transition-state theory on rev-vdW-DF2//r2SCAN+rVV10 predicts that the reaction MoO2Br* + H2 → MoHO2* + HBr on amorphous HfO2 with 6.7 OH per nm², carrying the product of O-H* + MoO2Br2 → O-MoO2Br* + HBr (1.19 nm² cell, gas at 10 Pa) (remark: not checked against measurements; one patch of a glass that a learned potential made) has an Arrhenius activation energy referenced to the adsorbed state at 250 °C of 1.08 eV, a log k (base 10, k in s⁻¹) for the surface reaction from the adsorbed state at 250 °C of -0.2, a log10(k_−1/s⁻¹) for the reverse step at 250 °C of 11.5, an Arrhenius activation energy for desorption of the gaseous product at 250 °C of 0.36 eV, a log10 of the first-order rate constant for desorption of the gaseous product in s⁻¹ at 250 °C of 11.8 and a log10 γ (γ = reaction probability per collision) at 250 °C of -13.3.
transition-state theory on HSE06-D3(BJ)//r2SCAN+rVV10 gives the reaction Mo(CO)5* + H2 → Mo(CO)5(H2) (which leaves the surface) on wurtzite CoO(0001) with 5.7 bridging OH per nm² (a model of cobalt's native oxide), carrying the product of Mo(CO)6 → Mo(CO)5* + CO (1.40 nm² cell, gas at 10 Pa) (remark: not checked against measurements) an Arrhenius activation energy referenced to the adsorbed state at 250 °C of 0.82 eV, a log k (base 10, k in s⁻¹) for the surface reaction from the adsorbed state at 250 °C of 3.7, a log10(k_−1/s⁻¹) for the reverse step at 250 °C of 9.8 and a log10 γ (γ = reaction probability per collision) at 250 °C of -8.9.
transition-state theory on r2SCAN+rVV10 predicts that the reaction Al(iBu)3 → AlC8H18* + C4H8* + H* (in which further bonds part too; Al(iBu)3 = triisobutylaluminium) on bare Cu(111) (1.48 nm² cell, gas at 10 Pa) (remark: this method missed its lab check on sticking probabilities; a lower path may exist) has an Arrhenius activation energy referenced to the adsorbed state at 250 °C of 0.78 eV, a log10(A / s⁻¹) for the reaction from the adsorbed state at 250 °C of 12.4, a log k (base 10, k in s⁻¹) for the surface reaction from the adsorbed state at 250 °C of 4.8 and a log10 γ (γ = reaction probability per collision) at 250 °C of 0.0.
transition-state theory on rev-vdW-DF2//r2SCAN+rVV10 gives the reaction Ru(EtCp)* + H2 → RuH(EtCp)* + H* (with that H on an atom that held the fragment) on TiN(111), with a full layer of O in the places of the next N, and H on one O in three, carrying the product of O-H* + Ru(EtCp)2 → O-Ru(EtCp)* + EtCpH (0.93 nm² cell, gas at 10 Pa) (remark: not checked against measurements; the precursor's own reaction is doubtful; the reference surface relaxed to a lower form) an Arrhenius activation energy referenced to the adsorbed state at 250 °C of 0.59 eV, a log k (base 10, k in s⁻¹) for the surface reaction from the adsorbed state at 250 °C of 5.4, a log10(k_−1/s⁻¹) for the reverse step at 250 °C of 12.9 and a log10 of forward reaction events per site per second at 250 °C, disregarding the reverse reaction of -1.8.
transition-state theory on rev-vdW-DF2//r2SCAN+rVV10 gives the reaction AlH3(NMe3) → AlH3* + NMe3 (AlH3(NMe3) = trihydrido(trimethylamine)aluminium) at a full inhibitor layer of (dimethylamino)trimethylsilane (bound by SiMe3(NMe2) + H* → SiC3H9* + C2H7N; 2.8 per nm²), less one molecule per cell, on OH-terminated amorphous SiO2 (4.1 OH nm⁻²) (1.45 nm² cell, gas at 10 Pa) (remark: not checked against measurements; from a constrained structure, not a true saddle; one patch of a glass that a learned potential made; the products lie above the transition state; the slab has a lower form; with estimated vibrations) an Arrhenius activation energy referenced to the adsorbed state at 250 °C of 0.50 eV, a log k (base 10, k in s⁻¹) for the surface reaction from the adsorbed state at 250 °C of 7.9 and a log10 γ (γ = reaction probability per collision) at 250 °C of -4.8.
transition-state theory on r2SCAN+rVV10 predicts that the reaction Ru(acac)2* + H2 → RuH(acac)* + Hacac on amorphous Ta2O5 with 4.7 OH per nm², carrying the product of O-H* + Ru(acac)3 → O-Ru(acac)2* + Hacac (1.27 nm² cell, gas at 10 Pa) (remark: not checked against measurements; a higher saddle may lie on the way; an unconfirmed saddle; from a constrained structure, not a true saddle; one patch of a glass that a learned potential made; the slab has a lower form) has an Arrhenius activation energy referenced to the adsorbed state at 250 °C of 1.35 eV, a log10(A / s⁻¹) for the reaction from the adsorbed state at 250 °C of 12.6 and a log k (base 10, k in s⁻¹) for the surface reaction from the adsorbed state at 250 °C of -0.4.
transition-state theory on optB88-vdW//r2SCAN+rVV10 gives the reaction [C4H9S]* + HfI4 → I* + [C4H9S]HfI3 at a full inhibitor layer of butanethiol (bound by BuSH → C4H9S* + ½ H2; 6.1 per nm²) on bare W(110) (1.48 nm² cell, gas at 10 Pa) (remark: not checked against measurements; an inhibitor lifts off the surface, over an unknown barrier; from a constrained structure, not a true saddle; with estimated vibrations) an Arrhenius activation energy referenced to the adsorbed state at 250 °C of 3.98 eV, a log k (base 10, k in s⁻¹) for the surface reaction from the adsorbed state at 250 °C of -26.3 and a log10 γ (γ = reaction probability per collision) at 250 °C of -39.5.
transition-state theory on r2SCAN+rVV10 predicts that the reaction Ru(tmm)(CO)3 → C7H5O3Ru* + H* (by C-H scission; Ru(tmm)(CO)3 = tricarbonyl(trimethylenemethane)ruthenium) on clean Ta(110) (1.23 nm² cell, gas at 10 Pa) (remark: this method missed its lab check on sticking probabilities; the adsorbed molecule has a nearly broken bond) has an Arrhenius activation energy referenced to the adsorbed state at 250 °C of 0.41 eV, a log10(A / s⁻¹) for the reaction from the adsorbed state at 250 °C of 13.2 and a log k (base 10, k in s⁻¹) for the surface reaction from the adsorbed state at 250 °C of 9.3.
transition-state theory on r2SCAN+rVV10 predicts that the reaction C4H7O* + H2O → butanal + OH* at a full inhibitor layer of butanal (bound by butanal → C4H7O* + ½ H2; 5.4 per nm²) on clean Pt(111) (1.67 nm² cell, gas at 10 Pa) (remark: this method missed its lab check on layers' densities and losses) has an Arrhenius activation energy referenced to the adsorbed state at 250 °C of 1.48 eV, a log10(A / s⁻¹) for the reaction from the adsorbed state at 250 °C of 12.2, a log k (base 10, k in s⁻¹) for the surface reaction from the adsorbed state at 250 °C of -2.1, a log10(k_−1/s⁻¹) for the reverse step at 250 °C of 7.6 and a log10 γ (γ = reaction probability per collision) at 250 °C of -16.9.
transition-state theory on rev-vdW-DF2//r2SCAN+rVV10 predicts that the reaction Ru(dmpd)2 → C14H21Ru* + H* (by C-H scission; Ru(dmpd)2 = bis(2,4-dimethylpentadienyl)ruthenium) at a full inhibitor layer of (dimethylamino)trimethylsilane (bound by SiMe3(NMe2) → SiC5H14N* + ½ H2; 1.9 per nm²) on clean Ru(0001) (1.57 nm² cell, gas at 10 Pa) (remark: not checked against measurements; an unconfirmed saddle; the inhibitors move aside, over an unknown barrier; with estimated vibrations) has an Arrhenius activation energy referenced to the adsorbed state at 250 °C of 1.25 eV and a log k (base 10, k in s⁻¹) for the surface reaction from the adsorbed state at 250 °C of 0.4.
transition-state theory on r2SCAN+rVV10 gives the reaction MoOCl3* + H2 → MoHOCl2* + HCl on amorphous WO3 (OH coverage 4.1 nm⁻²) as native tungsten oxide, functionalized via O-H* + MoOCl4 → O-MoOCl3* + HCl (1.46 nm² cell, gas at 10 Pa) (remark: not checked against measurements; one patch of a glass that a learned potential made; the precursor's own reaction is doubtful; the reference surface relaxed to a lower form) an Arrhenius activation energy referenced to the adsorbed state at 250 °C of 1.27 eV, a log10(A / s⁻¹) for the reaction from the adsorbed state at 250 °C of 10.2, a log k (base 10, k in s⁻¹) for the surface reaction from the adsorbed state at 250 °C of -1.9, a log10(k_−1/s⁻¹) for the reverse step at 250 °C of 7.7, an Arrhenius activation energy for desorption of the gaseous product at 250 °C of 0.26 eV and a log10 of the frequency factor for desorption of the gaseous product in s⁻¹ at 250 °C of 14.4.
transition-state theory on rev-vdW-DF2//r2SCAN+rVV10 gives the reaction WF6 → WF5* + F* at a full inhibitor layer of bis(dimethylamino)dimethylsilane (bound by SiMe2(NMe2)2 + H* → SiC4H12N* + C2H7N; 1.8 per nm²) on OH-terminated amorphous Al2O3 (7.2 OH nm⁻²) (1.11 nm² cell, gas at 10 Pa) (remark: not checked against measurements; from a constrained structure, not a true saddle; one patch of a glass that a learned potential made; other bonds change too; the slab has a lower form; the top may be a constrained point on the way into the layer; with estimated vibrations) an Arrhenius activation energy referenced to the adsorbed state at 400 °C of 0.25 eV, a log k (base 10, k in s⁻¹) for the surface reaction from the adsorbed state at 400 °C of 8.8 and a log10 γ (γ = reaction probability per collision) at 400 °C of -5.5.